First-principles data

formula & system & theory & result \\
\hline
otherwise bare Si(001)-2×1 & band of the Si-Cl stretch of Cl bonded to Si (mixed with the motion of the slab's own bonds; one mode per cell) at the reacting site before the step Cl* + H* → HCl(g) (at neighbouring atoms of two dimers in one row (Si-Cl and Sn-H)), in-plane cell area of 2.4 nm² & PBEsol & avg. bond length (stretching bonds) 2.078 Å \\
m-zirconium(IV) oxide & Hf substituting for Zr adjacent to a H interstitial defect, charge +1, C1 symmetry, local vibrational mode: the highest of 2, mainly a stretch of O-H & PBEsol at r²SCAN's lattice & harmonic vibrational frequency 3285 1/cm \\